Computed values

clean TiN(100) surface, ordered monolayer of the sulfonic acid C4H10O3S (R-SO3H → RSO3* + ½ H2, R = butyl), coverage 3.74 molecules nm⁻², 1 per surface cell / rev-vdW-DF2 (remark: not checked against measurements) / monolayer formation energy per molecule from the uncoated substrate and the vapor (negative values favorable): -2.84 eV / reaction energy per unit area relative to the uncoated surface and gas-phase molecules (negative = favorable): -10.6 eV/nm² / substrate workfunction (WF) before SAM deposition: 3.20 eV
amorphous In-Ga-Zn-O (In:Ga:Zn = 1:2:1), O vacancy holding one H (charge 0; as H on metal; the missing O was bonded to 1 In, 2 Ga and 1 Zn; nearest metals Ga at 1.8 Å, In at 1.9 Å, Zn at 2.6 Å, Ga at 2.6 Å and In at 3.6 Å) / HSE06 on r²SCAN geometries (remark: not checked against measurements; a learned potential made the glass; this form is never the stable one in HSE06) / second-moment width √M2 of the full In, Ga and H ESR hyperfine envelope: 138.2 mT / rms width of the whole ESR spectrum from In, Ga and H hyperfine coupling with the dominant nucleus omitted: 67.9 mT / spin participation ratio (as a fraction of a cell of about 170 atoms): 0.043
(101) surface of α-cristobalite SiO2 with a single-silanol density of 4.9 nm⁻², etch step (*O)3SiF + H2O(g) → (*O)2SiF(OH) + *OH (H2O breaking the Si-O back bond; biaxially strained by -2%), computational cell spanning 1.57 nm² in the surface plane / r²SCAN+rVV10 / barrier ZPE correction (referenced to the adsorbed initial state): -0.08 eV / transition-state ZPVE relative to that of the separated reactants: 0.02 eV / ZPE correction to the reactant adsorption energy: 0.09 eV / ΔZPE of reaction, from isolated reactants to product: 0.10 eV
the gas-phase ion-pair formation e⁻ + WF5(SH) → WF4(SH)⁺ + F⁻ + e⁻ / CCSD(T)//ωB97X-D3(BJ) (remark: not checked against measurements; some of this molecule's thresholds have a large triples correction) / 0 K thermochemical limit for the reaction: 9.66 eV